Calculations on AlTeS$_{3}$ [P2$_{1}$/c, #14] with r2SCAN+rVV10 shifted to the HSE06 gap yield a n$_{∞}$ of 3.99, a clamped-ion dielectric permittivity ε(∞) of 15.9, a 589 nm refractive index of 2.32, a long-wavelength Δn of 2.930, a birefringence at 589 nm of 1.618 and an absorption threshold for vertical transitions at α = 1 μm⁻¹ of 0.78 eV.